DFT results

LC-ωPBE-D3(BJ)/SMD//B3LYP-D4 predicts that the aqueous cleavage of the Si-C bond of SiF3-C≡CH (a cluster model of a low-k film, as made or after a plasma) by OH⁻ (plus 3 explicit H2O, etchant conc. 1 M, proceeding associatively on a path other than the lowest found) (remark: this method missed its lab check; rough, as a constrained structure stands in for a saddle) has a Δ‡G at 25 °C (greatest increase from the reactants or any preceding local minimum) of 96.1 kJ/mol. LC-ωPBE-D3(BJ)/SMD//B3LYP-D4 predicts that the aqueous cleavage of the Ge-Ge bond of GeH(GeH3)2-GeH3 (a cluster model of germanium) by water (helped by NH3) (3 further explicit waters, etchant at 1 mol/L, direct path with no adduct) (remark: this method missed its lab check; ωB97M-V's barriers for Ge and SiGe are far above those from measured etch rates) has a Δ‡G at 25 °C (greatest increase from the reactants or any preceding local minimum) of 147.9 kJ/mol and a lg(k/s⁻¹) per bond from Eyring theory at 25 °C and c(etchant) = 1 mol/L of -13.1. PBE0-D3(BJ)/SMD//B3LYP-D4 gives H$_3$PO$_4$-mediated Ga–P bond scission in the GaP model cluster Ga(OH)$_2$(H$_2$O)-PH$_2$ in water (1 further explicit water, [etchant] = 1 M, path with the metal binding the incoming group first) (remark: this method missed its lab check; the metal has fewer neighbors than in many solids, so may react far more easily than its film; the metal may hold too few waters; ωB97M-V's barriers on metals are below measured ones) a Δ‡G at 25 °C (greatest increase from the reactants or any preceding local minimum) of 50.7 kJ/mol and a lg(k/s⁻¹) per bond from Eyring theory at 25 °C and c(etchant) = 1 mol/L of 3.9. LC-ωPBE-D3(BJ)/SMD//B3LYP-D4 predicts that SiF$_3$-SiF$_3$ as a silicon cluster model, Si-Si bond oxidized by HO$_2$⁻(aq) (reactants plus 3 explicit H2O, etchant conc. 1 M, multistep oxidative route) (remark: this method missed its lab check) has a Δ‡G at 25 °C (greatest increase from the reactants or any preceding local minimum) of 50.1 kJ/mol and a lg(k/s⁻¹) per bond from Eyring theory at 25 °C and c(etchant) = 1 mol/L of 4.0.